{"formula": "CaCuBi", "sg": "#216", "case": "(110) surface plane, 11.6-Å-thick slab", "xc": "optB88-vdW", "remark": "doubtful: it includes the strain energy of another functional's geometry", "surface energy σ [J m-2]": 0.8}
{"formula": "Pt2Ag3", "sg": "#139", "case": "(101) surface plane, 8.3-Å-thick slab", "xc": "SevenNet-l3i5 (machine-learned potential)", "surface energy σ [J m-2]": 1.3}
{"formula": "Sc2InN3", "sg": "#129", "case": "(100) surface plane, 6.4-Å-thick slab", "xc": "r²SCAN", "surface energy σ [J m-2]": 2.4}
{"formula": "MgPdF6", "sg": "R-3", "case": "(10-10) surface, 4.3 Å film", "xc": "HISS", "remark": "doubtful: it includes the strain energy of another functional's geometry", "surface energy σ [J m-2]": 0.9}